Computed values

Calculations on C$_{23}$H$_{24}$Cl$_2$CoN$_5$O$_2$P in P1, No. 1 with r2SCAN+rVV10 yield an energy of formation of -0.17 eV/atom.

Calculations on ZnRh$_2$Ni$_5$ in Fmmm, No. 69 with r2SCAN yield an elastic constant (C44) of 124 GPa, an elastic constant (C55) of 53.8 GPa and an elastic constant (C66) of 139 GPa.

With r2SCAN, we obtain for NpMnPb$_2$S$_5$ in Cmc2$_1$, No. 36 an energy of formation of -1.15 eV/atom.

With r2SCAN, we obtain for MoMgCa$_2$O$_6$ in C2/m, No. 12 a calculated band gap of 2.72 eV.

Calculations on Ga$_7$RhSr$_2$ in P-4m2, No. 115 with r2SCAN yield a width of hyperbolic range of 0.00 eV and a mean interband ε2 from 800 to 2500 nm of 28.

Calculations on BiIn$_{12}$Mg$_3$ in P4/mmm, No. 123 with r2SCAN yield an electrons per atom (filled shells, Bi 6p) of 3.0 and a band centre from the Fermi level (filled shells, Bi 6p) of -2.92 eV.

With r2SCAN+rVV10, we obtain for NiLa$_2$As in Cmcm, No. 63 a plasma frequency of 2.56 eV, a rms Fermi velocity of 3.40 ×10⁵ m/s, a resistivity times mean free path of 27.3 ×10⁻¹⁶ Ω m², a lowest plasma frequency of 0.94 eV, a highest plasma frequency of 3.48 eV and a resistivity times mean free path along best axis of 15.0 ×10⁻¹⁶ Ω m².

Calculations on PtCrTiO6 in P42nm with r2SCAN yield a shear modulus of 99.7 GPa, a Young's modulus of 264 GPa, a Poisson ratio of 0.32, a density of 7.03 g/cm³, a hydrostatic bulk modulus of 246 GPa and a universal anisotropy index of 2.3.